DFT results

Within PBEsol, Sr,Ta-codoped polar orthorhombic HfO$_{2}$ (Pca2₁) with 3.12% Sr and 6.25% Ta on the cation sites (0 GPa, Hf$_{29}$Ta$_{2}$SrO$_{64}$ quasirandom supercell, single configuration) (remark: not checked against measurements) is found to have a computed band gap (counting any defect levels) of 3.65 eV.